HSE06+D3(BJ) run on Ti2Ta2Se7Te in Pm finished: near-Fermi-level density of states (DOS, window half-width ≈ 0.4 eV) = 0.318 states/eV per atom
r2SCAN meta-GGA run on ordered Ta1.25Nb0.75MnIn in I4mm, No. 107 finished: near-Fermi-level density of states (DOS, window half-width ≈ 0.4 eV) = 0.642 states/eV per atom
r2SCAN meta-GGA run on AlNiCoTi in F-43m, No. 216 finished: near-Fermi-level density of states (DOS, window half-width ≈ 0.4 eV) = 0.360 states/eV per atom, spin polarization ratio near the Fermi energy = 28.47 %
r2SCAN meta-GGA run on NpNi2 in R-3m, +1.5% uniaxial strain along [0001] finished: near-Fermi-level density of states (DOS, window half-width ≈ 0.4 eV) = 1.138 states/eV per atom, total energy per atom referenced to zero strain = 1.861 meV/atom, longitudinal stress in uniaxial tension (+) or compression (−) = 2.697 GPa
LAK run on ordered Hf0.25Zr0.25Ti0.5Si2 in Pm, No. 6, -1.6% (100) biaxial strain finished: near-Fermi-level density of states (DOS, window half-width ≈ 0.4 eV) = 0.257 states/eV per atom
HSE06 hybrid DFT run on SnReTeS2Se in Cm, No. 8 finished: near-Fermi-level density of states (DOS, window half-width ≈ 0.4 eV) = 0.278 states/eV per atom
r2SCAN meta-GGA run on GaCoHf4 in P4/mcc, No. 124 finished: near-Fermi-level density of states (DOS, window half-width ≈ 0.4 eV) = 1.073 states/eV per atom
r2SCAN meta-GGA run on Co3RuNi4Si4 in Cm (remark: doubtful: the cells may be in different spin or electronic states, so their differences needn't come from the stated change) finished: near-Fermi-level density of states (DOS, window half-width ≈ 0.4 eV) = 0.461 states/eV per atom
HSEsol run on Ga8N4P2SbAs in Cm, No. 8 finished: near-Fermi-level density of states (DOS, window half-width ≈ 0.4 eV) = 0.078 states/eV per atom
r2SCAN-L run on MgCoPtIn in P4/mmm finished: near-Fermi-level density of states (DOS, window half-width ≈ 0.4 eV) = 0.645 states/eV per atom
rSCAN run on HfNb3O8 in Pmmm, No. 47, in the Nb3VO8 lattice finished: near-Fermi-level density of states (DOS, window half-width ≈ 0.4 eV) = 0.431 states/eV per atom
r2SCAN+rVV10 run on NiPtAl12 in P-1 finished: near-Fermi-level density of states (DOS, window half-width ≈ 0.4 eV) = 0.326 states/eV per atom
DFT (PBEsol) run on Pt5Pd3Fe in Imm2, No. 44, nonmagnetic calculation finished: near-Fermi-level density of states (DOS, window half-width ≈ 0.4 eV) = 1.768 states/eV per atom, energy difference E − E(FM start) = 1329 meV per Fe atom
LAK run on Al3P2As in C2/m, Immm order finished: near-Fermi-level density of states (DOS, window half-width ≈ 0.4 eV) = 0.258 states/eV per atom
HSE06 hybrid DFT run on Hg4SeS in R-3m, on the lattice of In4SeS finished: near-Fermi-level density of states (DOS, window half-width ≈ 0.4 eV) = 0.295 states/eV per atom
r2SCAN meta-GGA run on Ga8As3Sb5 in R3m, on the lattice of In8As3Sb5 finished: near-Fermi-level density of states (DOS, window half-width ≈ 0.4 eV) = 0.088 states/eV per atom